Computed values

Task: estimate the WC result for Sc3Ru2Ni intermetallic (#65).
Answer: calculated bandgap 0.0 eV

Task: estimate the DFT-HSE06 result for potassium gold bromide (K5AuBr4) (#12) (in the unit cell of K5AuCl4).
Answer: calculated bandgap 4.0 eV

Q: What does WC give for Bi2O2Se (#139) (uniaxial strain ∥ [001]: +0.5%)?
A: The calculated bandgap is 0.4 eV.

Q: What does BLYP give for SrAuZn2Ga (I4mm)?
A: The calculated bandgap is 0.0 eV.